DFT results

formula, space group, system, theory, result
BaGeIrSn, "P4/nmm, #129", -, HSE06, density of states within about 0.2 eV of the Fermi level 0.319 states/eV per atom
CuGe2Mg2Ni (010) surface, "Ibam, #72", 12.3 Å thin film, HSE06, density of states within about 0.2 eV of the Fermi level 0.420 states/eV per atom
MoTa4, -, "(001) surface slab, ~8 Å thick ({100} of the parent cubic lattice), outermost Ta replaced by Nb", PBEsol, density of states within about 0.2 eV of the Fermi level 1.183 states/eV per atom
CoPdPt2 (110) surface, "P4/mmm, #123", 7.6 Å thin film, PBEsol, density of states within about 0.2 eV of the Fermi level 1.176 states/eV per atom; spin polarisation near the Fermi level -33.38 %; largest spin moment on one atom 2.063 μB